Simulation summary

corundum V₂O₃, (11-20) biaxial strain, ε_∥ = +2%, ε_⊥ = 0 by DFT (r2SCAN) => density of electronic states g(E) within roughly 0.2 eV on either side of the Fermi level 0.463 states/eV per atom, spin polarization near the Fermi level 100 %, largest local spin magnetic moment μ_spin 1.675 Bohr magnetons [expt.: unstrained V2O3 (R-3c): ordered moment = 1.2 μB (for V)]
ScHfZr₃ in #8, +2.4% (001) biaxial strain by DFT (r2SCAN) => density of electronic states g(E) within roughly 0.2 eV on either side of the Fermi level 1.460 states/eV per atom, E(ε) − E(0) 10.15 meV atom⁻¹, average in-plane stress (tensile positive) 2.774 GPa